According to r²SCAN+rVV10, the band of the umbrella of CH3 bonded to N (6 modes per cell) at the reacting site before the step O-Mo(NMe2)3* → O-MoH(NMe2)2* + MeN=CH2 (earlier: Mo(NMe2)4 binds at O-H and loses NMe2 as HNMe2) on α-cristobalite SiO2(101) with a single-silanol density of 4.9 nm⁻² (supercell cross-section 1.6 nm²) (remark: not checked against measurements) has an IR intensity per cell with the field normal to the surface of 1.6 km/mol. According to PBEsol, the band of the N-H stretch of hydrogen-bonded NH2 bonded to Si (the higher in wavenumber of 2 such; one mode per cell) at the reacting site after the step N-Hf(NH2)(NMe2)2* + NH3 → N-Hf(NH2)2(NMe2)* + HNMe2 (earlier: Hf(NMe2)4 binds at N-H and loses NMe2 as HNMe2, then NH3 replaces the grafted group's NMe2 with NH2, releasing HNMe2) on β-Si3N4(0001) with 6.0 NH2/nm² and 6.0 NH/nm² (supercell cross-section 1.5 nm²) (remark: not checked against measurements; another conformer than in r2SCAN+rVV10; the product may have lower forms) has an IR intensity per cell with the field normal to the surface of 16 km/mol.